Simulation summary

Task: estimate the r2SCAN result for hexagonal CoIr (space group P$\bar{6}$m2).
Answer: density 16.17 g/cm³, energy above competing phases 11 meV/atom, cohesive energy 5.91 eV/atom and states at Fermi level 0.72 per eV per atom

Q: What does r2SCAN+rVV10 give for orthorhombic La$_{3}$GaO$_{6}$ (space group Cmc2$_{1}$)?
A: The density is 6.18 g/cm³, the energy above competing phases is 2 meV/atom and the cohesive energy is 6.67 eV/atom.

Q: What does r2SCAN give for trigonal YGaTeO$_{6}$ (space group P$\bar{3}$1c)?
A: The density is 5.76 g/cm³, the energy above competing phases is -14 meV/atom and the cohesive energy is 5.17 eV/atom.

Task: estimate the r2SCAN result for rhombohedral In$_{3}$GaO$_{6}$ (space group R3).
Answer: density 7.13 g/cm³, energy above competing phases 43 meV/atom and cohesive energy 4.58 eV/atom